A Zn atom (neighbours O at 1.99, 2.03, 2.08 and 2.09 Å; H at 1.83 Å; nearest metal Zn at 2.93 Å; 1.83 Å from the defect) at interstitial H (charge -1; as H on metal; nearest metals Zn at 1.8 Å, In at 1.9 Å, Zn at 2.7 Å, Ga at 2.7 Å and In at 2.8 Å) in a-InGaZnO₄ (low density, 5.24 g/cc) was studied in HSE06 ΔSCF on r²SCAN geometries (remark: not checked against measurements; a learned potential made the glass; usually not the lowest form at this charge; includes a lasting rearrangement of the glass; without the cell's charged background, about 0.2 eV higher per unit of positive charge), where its Zn 2p BE shift vs. mean Zn BE of the defect-free film equals -0.41 eV.
Within LAK ΔSCF on r²SCAN geometries, a Zn atom (neighbours O at 1.89, 1.90, 1.95 and 1.98 Å; nearest metal Zn at 2.70 Å; 2.35 Å from the defect) at an O vacancy (charge +2; the missing O was bonded to 2 In and 1 Zn; nearest metals In at 2.2 Å, Zn at 2.4 Å, In at 2.4 Å, In at 3.1 Å and Zn at 3.2 Å) in amorphous indium gallium zinc oxide with an atomic ratio of In:Ga:Zn = 2:1:1 (remark: not checked against measurements; a learned potential made the glass; without the cell's charged background, about 0.2 eV higher per unit of positive charge) is found to have a Zn 2p BE shift vs. mean Zn BE of the defect-free film of 0.10 eV.
A Zn atom (neighbours O at 1.93, 1.94, 2.00 and 2.05 Å; nearest metal Zn at 2.85 Å; 2.49 Å from the defect) at interstitial H (charge +1; as a hydroxyl; nearest metals Zn at 2.5 Å, Zn at 2.5 Å, Zn at 2.6 Å, Zn at 2.7 Å and Zn at 2.8 Å) in amorphous In-Zn mixed oxide with a molar In-to-Zn ratio of 1:5 was studied in HSE06 ΔSCF on r²SCAN geometries (remark: not checked against measurements; a learned potential made the glass; includes a lasting rearrangement of the glass; without the cell's charged background, about 0.2 eV higher per unit of positive charge), where its Zn 2p BE shift vs. mean Zn BE of the defect-free film equals 0.36 eV.